{"compound": "orthorhombic Cd3S2Se", "space_group": "No. 71", "system": "neutral H in an interstitial position (H_i), 30 atoms per supercell, pure elements as reference", "method": "r²SCAN", "defect formation energy [eV]": 0.9}
{"compound": "triclinic Sn2GeTe4", "space_group": "No. 2", "system": "neutral missing Te atom (VTe) (5-fold site), 35 atoms per supercell, pure elements as reference", "method": "PBEsol", "defect formation energy [eV]": 1.0}
{"compound": "monoclinic CaYSc2Se4", "space_group": "No. 10", "system": "neutral Y-on-Ca antisite defect (YCa), 32 atoms per supercell, pure elements as reference", "method": "r²SCAN", "defect formation energy [eV]": 0.5}
{"compound": "rhombohedral MgZn6S7", "space_group": "No. 160", "system": "neutral missing Zn atom (VZn) (site 4 of 6), 42 atoms per supercell, pure elements as reference", "method": "LDA", "remark": "doubtful: it includes the strain energy of another functional's geometry", "defect formation energy [eV]": 4.4}
{"compound": "monoclinic Ga3SiCN3", "space_group": "No. 6", "system": "neutral N-on-Ga antisite defect (NGa) (site 1 of 3), 32 atoms per supercell, pure elements as reference", "method": "LAK", "remark": "doubtful: it includes the strain energy of another functional's geometry", "defect formation energy [eV]": 6.6}
{"compound": "rhombohedral Zr4CuC2N", "space_group": "No. 166", "system": "neutral missing C atom (VC), 32 atoms per supercell, pure elements as reference", "method": "optPBE-vdW", "remark": "doubtful: it includes the strain energy of another functional's geometry", "defect formation energy [eV]": 2.4}
{"compound": "trigonal Cd3Zn3SSe5", "space_group": "No. 156", "system": "neutral missing Se atom (VSe) (site 3 of 5), 36 atoms per supercell, pure elements as reference", "method": "r²SCAN", "defect formation energy [eV]": 2.5}
{"compound": "trigonal K2MgCoH6", "space_group": "No. 147", "system": "neutral K interstitial (K_i), 30 atoms per supercell, pure elements as reference", "method": "r²SCAN", "remark": "doubtful: the cells may be in different spin or electronic states, so their differences needn't come from the stated change", "defect formation energy [eV]": 1.3}